With HSE06 ΔSCF on r²SCAN+rVV10 geometries, we obtain for a Xe atom (in FXe; bonded to F, and to O of the surface) of reacted XeF2 (split into FXe (on O) and F (on Si)) on dried amorphous SiO$_2$ substrate with exposed, strained silicon sites and 1.4 × 10¹⁴ free OH groups per cm² (coverage 0.69 per nm²) (remark: not checked against measurements; one small patch, and a learned potential made the glass; the surface is metastable, as it has a lower form; other products may be lower; less sure, as electrons probably drifted into a level that the hole pulls down) a core-level Xe 3d5/2 binding-energy shift (relative to Xe bonded to 2 F in gaseous XeF2) of -1.22 eV.